SiO2/Si0.75Ge0.25(110) interface with the Si0.75Ge0.25 strained to Si, Si dangling bond (backed by three Si, a centre of the Pb family) near the interface, 0.9 Å into the Si0.75Ge0.25 from interface 1, total charge 0, reaction: Si• + H2S → Si-SH + H by r²SCAN (remark: one path at one site in one model; the bonds that change differ from those named; the released atom ends up bonded, not free; the products have a lower arrangement; only H's modes are counted, with one too many at the saddle; not checked against measurements) => ΔZPE of the forward barrier for H -0.104 eV, zero-point energy of the transition state minus that of the reactant state, with deuterium -0.074 eV, ZPVE correction to the reverse reaction barrier with H -0.088 eV, ΔZPE‡_rev (D) -0.063 eV, ZPE(final state) − ZPE(initial state), H isotope -0.016 eV, ZPE(final state) − ZPE(initial state), D isotope -0.011 eV